First-principles data

Crystal  Space group  Functional  Result
Np2RhLi3Se6  C2/m, No. 12  r2SCAN  m*_DOS (electrons) 0.88 m0; effective conduction band density of states (300 K) 2.1e+19 cm^-3; energy separation to the next conduction band of the same spin 0.25 eV; ΔE from CBM to opposite-spin CBM 0.16 eV; effective mass (holes) 2.0 m0; mdh* 2.2 m0
AgZn4Al  C2/c  r2SCAN  plasma frequency 7.01 eV; root mean square (RMS) electron velocity on the Fermi surface 11.4 ×10⁵ m/s; interconnect figure of merit ρλ 12.3 ×10⁻¹⁶ Ω m²; lowest plasma frequency ωp 6.76 eV; largest principal plasma frequency 7.42 eV; best-axis ρλ 11.3 ×10⁻¹⁶ Ω m²
Ag2RhMg6  P-3m1, No. 164  r2SCAN  imaginary part of the dielectric constant due to interband transitions at 3 eV 6.7; imaginary part of the dielectric constant due to interband transitions at 5 eV 2.5
TiCr2Li3Se6  C2/m, No. 12  r2SCAN  magnetic moment 0.6 μB per atom
C16H30CrO4P2  P-1, No. 2  r2SCAN+rVV10  E_f -0.3 eV atom⁻¹
CuIr2Rh3  P4/mmm, No. 123  r2SCAN  R at λ = 450 nm 74 %; R at λ = 550 nm 79 %; R at λ = 633 nm 78 %; R at λ = 650 nm 78 %
C2H6N8O3Pb  P21/c, No. 14  HSE06  computed bandgap 5.3 eV
Ca3Pt4Si4  Immm  r2SCAN  R at λ = 450 nm 50 %; R at λ = 550 nm 58 %; R at λ = 633 nm 59 %; R at λ = 650 nm 60 %